DFT results

Compound & Space group & System & Method & Remark & Result \\
\hline
ordered Hf$_{0.5}$Zr$_{0.5}$Se$_2$ & P2$_1$/m & 2D form, 2-layer stack & optB88-vdW & - & harmonic average of the effective mass of holes over crystal directions 0.177 mₑ \\
LaBr$_2$Cl & Pm & - & DFT (PBEsol) & doubtful & harmonic average of the effective mass of holes over crystal directions 0.911 mₑ \\
Sc3In2GaN6 & P2/m & - & DFT (PBE) & doubtful & harmonic average of the effective mass of holes over crystal directions 0.559 mₑ \\
Sb$_2$S$_3$ & R-3m & - & PBE+D3(BJ) & doubtful: the gap is so narrow that the bands may be inverted & harmonic average of the effective mass of holes over crystal directions 0.245 mₑ \\
perovskite ZrCaS$_3$ & Pnma & - & DFT (PBE) & - & harmonic average of the effective mass of holes over crystal directions 0.371 mₑ \\
MoW$_2$Te$_4$Se$_2$ & - & 2D form & DFT (r2SCAN) & - & harmonic average of the effective mass of holes over crystal directions 0.470 mₑ \\
ordered Na$_{0.75}$Li$_{0.25}$Br$_{0.5}$Cl$_{0.5}$ & Cmm2 & - & DFT (PBE) & doubtful & harmonic average of the effective mass of holes over crystal directions 2.998 mₑ \\
ordered Ba$_{0.25}$Sr$_{0.75}$FCl & I4mm & - & DFT (PBE) & - & harmonic average of the effective mass of holes over crystal directions 2.100 mₑ; Hill-averaged shear modulus G$_H$ 20.64 GPa; Hill-averaged Young's modulus 53.75 GPa; Γ-point frequency of the computational cell's topmost phonon branch 310.0 cm⁻¹; E$_{mix}$ (ref. SrFCl and BaFCl, both P4/nmm) 9.088 meV atom⁻¹; Poisson's ratio (Voigt–Reuss–Hill average) 0.302 \\